crystal; space group; case; functional; result
ScZr4N4; I4/m, No. 87; -; r2SCAN meta-GGA; magnetization M 0.00 μB/atom
LiGeNbO5; Pnma; -; r²SCAN+rVV10; "elastic shear modulus 52 GPa; elastic modulus (E) 134 GPa"
Po3Se4; C2/c, No. 15; -; r²SCAN+rVV10; magnetization M 0.00 μB/atom
YWB4; Pbam; temperature: 300, mass of: B, mass: 24.0; Boltzmann equation in r²SCAN, with B's mass set to 24; "directionally averaged κ_L at 300 K from the r2SCAN phonon BTE with one element's mass altered 25.52 W/(m·K); largest principal value of the r2SCAN BTE lattice thermal conductivity tensor at 300 K with the mass of one element artificially altered 30.52 W/(m·K); smallest principal component of the lattice thermal conductivity tensor at 300 K from the Boltzmann transport equation with r²SCAN and a modified mass for one element 21.56 W/(m·K); r2SCAN-BTE phonon thermal conductivity anisotropy factor (highest/lowest direction) at 300 K after changing the atomic mass of one element 1.42; isotopically pure average lattice thermal conductivity at 300 K (r2SCAN, BTE, one element's mass changed) 26.82 W/(m·K); mean relative phonon linewidth at 300 K (BTE, r2SCAN, one element's mass changed) 0.37 %"
KLaCu2B2S6; P1, No. 1; -; HSE06 hybrid DFT; "ε_inf 4.57; lowest optical phonon frequency at Γ 41 cm-1; highest zone-centre vibrational frequency including the LO shift 898 cm-1"
cristobalite-type BPO4; I-4, No. 82; temperature: 300, mass of: P, mass: 74.9; Boltzmann equation in the hybrid HSE06, with P's mass set to 74.9; "wave-like tunneling fraction of κ_L at 300 K from the HSE06 Boltzmann transport equation with one element's atomic mass altered 0.27 %; relative contribution of four-phonon processes to the scattering of heat-carrying modes at 300 K, from the HSE06 Boltzmann transport equation with the atomic mass of one element modified 12.6 %; κ_L-weighted median phonon MFP at 300 K (HSE06 BTE, one element's atomic mass modified) 53.5 nm; a-axis phonon thermal conductivity κ_ph at T = 300 K from HSE06 Boltzmann transport with one element's mass artificially changed 53.21 W/(m·K); κ_ph,b (300 K, HSE06 BTE, modified mass for one atomic species) 53.21 W/(m·K); HSE06 phonon thermal conductivity in the c direction at 300 K from the Boltzmann transport equation with the mass of one atomic species changed 39.03 W/(m·K)"
Cu2Ta4O11; P21/m; -; r²SCAN+U; volume per atom 12.3 Å^3/atom
SrMg2Al2N4; P4/m, No. 83; -; HSE06 hybrid DFT; ΔH_f -1.12 eV/atom